Calculated properties

formula  space group  system  expt.  method  remark  result
Cr6CoAl  P4/mmm  -  -  SevenNet-l3i5 (machine-learned potential)  -  E_form 0.04 eV per atom
O4 Ru1  C2/c, no. 15  external pressure of 1 GPa  -  HSE06+D3  -  electron effective mass m* 2.23 m₀
Br6 Cr1 Cs2 Li1  P-3m1, no. 164  moments aligned in the same direction  -  PBE0  -  net magnetic moment μ 0.30 μB/atom
AgHgPS4  I-4  on the lattice of NaHgPS4  -  BEEF-vdW  -  directional harmonic mean hole mass ⟨1/m_h*⟩⁻¹ 0.856 m₀
Cd6S2SeTe3  C2/m  -  -  PET-OMat-S (machine-learned potential)  -  E_form -0.36 eV per atom
IrCu5Al  R3m  -  -  HSE06  -  calculated band gap 0.00 eV
F6 In1 Mo1 Na1  P312, no. 149  -  -  PBEsol+SOC  -  maximum site-projected spin moment 1.685 Bohr magnetons; largest magnitude of the atomic orbital moment μ_L 0.267 Bohr magnetons
Ag2 Mn3  I4/mmm, no. 139  -  -  PBEsol  doubtful  density of states within about 0.2 eV of the Fermi energy 0.885 states/eV per atom; spin polarization around the Fermi energy -9.79 %; shear modulus (VRH average) 60.60 GPa; polycrystalline Young's modulus (Hill) 156.9 GPa; elastic constant C11 260.7 GPa; elastic constant C12 42.02 GPa
TiMo3As8  Pm  -  -  r2SCAN  -  d_avg (As site to first-shell neighbours) 2.808 Å
Mo2 Ta3 W3  Immm, no. 71  +2.4% strain along [001], no Poisson relaxation  -  HSE06  -  calculated band gap 0.00 eV
SiH3F2NOS  P-1  at 0.5 GPa  -  rVV10  -  calculated minimum direct band gap 5.014 eV
Cd6Zn2Se5Te3  P3m1  -  -  PET-MAD-S 1.6 (machine-learned potential)  -  shear modulus (VRH average) 15.48 GPa; polycrystalline Young's modulus (Hill) 41.68 GPa; elastic constant C11 66.54 GPa; elastic constant C12 34.93 GPa; elastic constant C13 30.51 GPa; elastic constant C33 83.29 GPa
Ba1 Pb2  P6/mmm, no. 191  -  -  r2SCAN  -  E_form -0.57 eV per atom
Ir7 Zr1  Fm-3m, no. 225  -  -  GFN1-xTB (tight binding)  -  bulk modulus K 173 GPa
Mo2 Nb1 Te6  C2/m, no. 12  -  -  HSE06  -  density of states within about 0.2 eV of the Fermi energy 0.237 states/eV per atom
Al4 As3 Ga4 P5  Pmm2, no. 25  -  -  GFN1-xTB (tight binding)  -  cell volume per atom 22.1 Å³ per atom
Mn5 Rh1  P4/mmm, no. 123  -  -  PBEsol  -  net magnetic moment μ 1.26 μB/atom
C1 Ir1 Mg1 Mn1 Ru1  Pmmm, no. 47  -  -  r2SCAN  not the ground state  cell volume per atom 13.2 Å³ per atom
GaB2As3  P63mc  +1% biaxial strain in the (0001) plane, other dimensions held  -  PBEsol  -  calculated band gap 0.00 eV
C1 N1 O2 Ti4  P4/mmm, no. 123  -  -  PBEsol  -  cell volume per atom 9.5 Å³ per atom
Cu2 La2 Pb1 Sn1  P-6m2, no. 187  ε_biax = -0.8% in the (0001) plane  -  r2SCAN  -  unit-cell edge length a 4.566 Å; unit-cell edge length c 8.414 Å; mass per unit volume 7.987 g/cm³; mean distance to the closest neighbouring atom 2.879 Å; minimum first-shell distance around Pb 2.636 Å; largest Pb–ligand distance in the first coordination shell 2.636 Å
Ba3 Fe1 O8 Ru1  R3m, no. 160  -  -  PET-OMat-S (machine-learned potential)  -  cell volume per atom 17.1 Å³ per atom
Ge2 S8 Si1 Sn1  P-4, no. 81  -  -  PBEsol  -  cell volume per atom 24.1 Å³ per atom
CS2  Cmce  -1.6% biaxial strain in the (001) plane  -  rVV10  -  calculated band gap 2.68 eV
HfZrTiO6  P3m1  -  -  MACE-MPA-0 (machine-learned potential)  -  cell volume per atom 10.6 Å³ per atom
ordered Cd0.75Hg0.25Te  Pm-3m, no. 221  -  -  MS-PBEl  -  cell volume per atom 27.9 Å³ per atom
F2 Mn1 S6  C2/m, no. 12  ε_biax = -3.6% in the (010) plane  -  LDA  -  net magnetic moment μ 0.56 μB/atom
Mg4 S1 Se2 Te1  C222, no. 21  +1.6% [001] uniaxial strain  -  r2SCAN  -  largest S–ligand distance in the first coordination shell 2.477 Å; mean transverse strain ε_trans -0.640 %
Lu1 Mg2 O6 Ta1  R3, no. 146  -  -  MACE-MPA-0 (machine-learned potential)  without LO-TO splitting  highest optical phonon frequency at Γ 745 cm-1
Pt3 Sb2 Sn1  Cmcm, no. 63  -  -  MACE-MPA-0 (machine-learned potential)  -  E_form -0.49 eV per atom
Hf1 La2 Li2 Pt4 Zr1  C222, no. 21  -  -  PBEsol  -  elastic Debye temperature θ_D 165.2 K
ordered Sn0.8Ge0.2Te  R-3m, no. 166  -  Sn0.8Ge0.2Te (alloy, NaCl type, Fm-3m): Debye temperature 130 K (powder, effective value for Sn atoms, cubic phase, p-type, Mössbauer recoilless fraction)  PBEsol  -  elastic constant C44 52.89 GPa; Poisson's ratio (Voigt–Reuss–Hill average) 0.230; aggregate compressional wave velocity V_P 3.725 km s⁻¹; polycrystalline transverse sound velocity 2.205 km s⁻¹; elastic Debye temperature θ_D 234.1 K